{"compound": "product complex of the gas-phase ligand exchange Ni(acac)2 + Al(CH3)2Cl → Ni(acac)Cl + Al(acac)(CH3)2", "system": "triplet; acac: acetylacetonate", "method": "ωB97X-D3(BJ)", "distance between the Al and O atoms that become bonded in the reaction [Å]": 1.86, "Al-O Mayer bond order (bond formed by the reaction)": 0.57}
{"compound": "intermediate of the gas-phase ligand exchange Ni(dmap)2 + AlH3 → NiH(dmap) + AlH2(dmap)", "system": "singlet, with both the old and the new bonds, off the path; dmap: 1-dimethylamino-2-propoxide", "method": "ωB97X-D3(BJ)", "remark": "spin-contaminated", "distance between the Al and O atoms that become bonded in the reaction [Å]": 1.74, "Al-O Mayer bond order (bond formed by the reaction)": 0.99}